Calculated properties

r2SCAN gives YTiNbO6 (space group Cm) a formation energy from the elements of -3.4 eV atom⁻¹.
optB86b-vdW predicts that TaTeSe4 (space group Cmc21) has a formation energy from the elements of -0.4 eV atom⁻¹.
r2SCAN predicts that Ti6Sn2C5 (space group P-3m1) has a formation energy from the elements of -0.8 eV atom⁻¹.
PBEsol gives PrNiAs2 (space group P21/m) a formation energy from the elements of -0.9 eV atom⁻¹.
PBEsol gives CrVO4-type indium(III) phosphate (space group Cmcm) a formation energy from the elements of -2.1 eV atom⁻¹.
r2SCAN+rVV10 predicts that HoYCl6 (space group F222) has a formation energy from the elements of -2.7 eV atom⁻¹.
r2SCAN+rVV10 predicts that NaHf3Pd5 (space group P4/nmm) has a formation energy from the elements of -0.7 eV atom⁻¹.
PBEsol predicts that V2CrB6 (space group P6/mmm) has a formation energy from the elements of -0.7 eV atom⁻¹.
PBE predicts that BaSn (space group Cmcm) has a formation energy from the elements of -0.7 eV atom⁻¹.
r2SCAN gives Mg2Ni2GeSi (space group P4/nmm) a formation energy from the elements of -0.4 eV atom⁻¹.
PBE predicts that Rh6PbSi4 (space group P-6m2) has a formation energy from the elements of -0.7 eV atom⁻¹.
r2SCAN predicts that Fe2PdCuSb2 (space group Pmma) has a formation energy from the elements of -0.1 eV atom⁻¹.
r2SCAN gives Ba3Gd4O9 (space group R3) a formation energy from the elements of -3.4 eV atom⁻¹.
r2SCAN predicts that ZrCoSn (space group Pnma) has a formation energy from the elements of -0.4 eV atom⁻¹.
r2SCAN gives TbNiAl2 (space group Cmcm) a formation energy from the elements of -0.7 eV atom⁻¹.
r2SCAN+rVV10 predicts that Cs2ThI6 (space group Fm-3m) has a formation energy from the elements of -1.6 eV atom⁻¹.
r2SCAN gives Mg2Ni3P (space group R-3m) a formation energy from the elements of -0.5 eV atom⁻¹.
PBE predicts that CaSc4Ga5 (space group Cmcm) has a formation energy from the elements of -0.6 eV atom⁻¹.
r2SCAN predicts that Ti2Sn3 (space group Cmce) has a formation energy from the elements of -0.3 eV atom⁻¹.
PBE gives Sr2La7In3N3 (space group Cmmm) a formation energy from the elements of -0.8 eV atom⁻¹.
r2SCAN predicts that TlHf2TiS6 (space group P-62m) has a formation energy from the elements of -1.5 eV atom⁻¹.
r2SCAN predicts that SbOCl (space group P21/c) has a formation energy from the elements of -1.3 eV atom⁻¹. Measurements on SbOCl (monoclinic, P21/c) find a formation enthalpy of -374 kJ/mol.
r2SCAN+rVV10 gives MoSi2-type Zr2Pd (space group I4/mmm) a formation energy from the elements of -0.5 eV atom⁻¹.
r2SCAN gives Ca3Pt2 (space group R-3) a formation energy from the elements of -0.9 eV atom⁻¹.
r2SCAN gives CsNaPd4As4 (space group C2/m) a formation energy from the elements of -0.5 eV atom⁻¹.
r2SCAN+rVV10 gives RaTe (space group Pm-3m) a formation energy from the elements of -1.9 eV atom⁻¹.
r2SCAN+rVV10 gives Ca3PCl3 perovskite a formation energy from the elements of -2.4 eV atom⁻¹.
PBE predicts that LaRu2B2 (space group Fddd) has a formation energy from the elements of -0.5 eV atom⁻¹.
r2SCAN+rVV10 gives Ba2CuO2At (space group Pmmn) a formation energy from the elements of -2.1 eV atom⁻¹.
r2SCAN predicts that rubidium fluorosilicate (Rb2SiF6) (space group Fm-3m) has a formation energy from the elements of -3.4 eV atom⁻¹. Experiment gives it a formation enthalpy of -2838 kJ/mol (single crystal, 298 K).
r2SCAN gives Al2CO (space group Pna21) a formation energy from the elements of -1.4 eV atom⁻¹.
r2SCAN gives GdScPd (space group P-62m) a formation energy from the elements of -0.6 eV atom⁻¹.